Calculated properties

- tungstenite (WS2) (space group P63/mmc, #194), complex formed by a N-for-S substitution and H at an interstitial site (N_S–H_i), 2H polytype, at the measured lattice, charge 0, C3v symmetry: DFT (PBEsol) d(N–H) at the defect 1.029 angstrom